Ta11ZrSi24 (C2, no. 5); r2SCAN meta-GGA; net moment 0.0 μB/atom
Cs16ClF15 (Fm-3m, no. 225); r2SCAN meta-GGA; net moment 0.0 μB/atom
Ni3O2(O2)3 (R-3); r2SCAN meta-GGA; net moment 0.4 μB/atom
PtAgTeO6 (C2/c, no. 15); r2SCAN meta-GGA; net moment 0.0 μB/atom
RhFeSb6 (C2/m, no. 12); r2SCAN meta-GGA; net moment 0.0 μB/atom
SrYScTe4 (Pnma); r2SCAN meta-GGA; net moment 0.0 μB/atom
Cd3Zn2Se4S (Imm2); r²SCAN+rVV10; net moment 0.0 μB/atom
monoclinic NbTe2 (C2/m); vdW-DF3-opt2; net moment 0.0 μB/atom
MnSc7W12O48 (P1); r2SCAN meta-GGA (remark: the magnetic order is undecided); net moment 0.1 μB/atom
Gd3MgN (Pm-3m); r²SCAN+rVV10; net moment 4.5 μB/atom
RaY2O2 (I4/mmm); r²SCAN+rVV10; net moment 0.0 μB/atom
MgGeTeO6 (P-31c, no. 163); HSE06 hybrid DFT; net moment 0.0 μB/atom
NiSb15Si16Te48 (R3, no. 146); r²SCAN+rVV10 (remark: the magnetic order is undecided); net moment 0.0 μB/atom
SnHgS (P21/m, no. 11); r²SCAN+rVV10; net moment 0.0 μB/atom
Sn16RhCu12Ca3O48 (P1, no. 1); HSE06 hybrid DFT (remark: the magnetic order is undecided); net moment 0.1 μB/atom
YPd6Si4 (P-6m2); r2SCAN meta-GGA; net moment 0.0 μB/atom
Ca3V5O12 (Ia-3d); r2SCAN meta-GGA; net moment 0.3 μB/atom
PdMgLiSb (F-43m, no. 216); DFT (PBEsol); net moment 0.0 μB/atom
Zr5YN6 (C2/m, no. 12); r2SCAN meta-GGA; net moment 0.0 μB/atom
Rh3Cu2 (R-3m); r2SCAN meta-GGA (remark: the magnetic order is undecided); net moment 0.1 μB/atom
strontium dichromate (SrCr2O7) (P42/nmc, no. 137); r2SCAN meta-GGA; net moment 0.0 μB/atom
PtY2Ge (P21/m, no. 11); r2SCAN meta-GGA; net moment 0.0 μB/atom
Pd2Th3Ge4 (C2/m, no. 12); r2SCAN meta-GGA; net moment 0.0 μB/atom
layered LiRhO2 (R-3m); r²SCAN+rVV10; net moment 0.0 μB/atom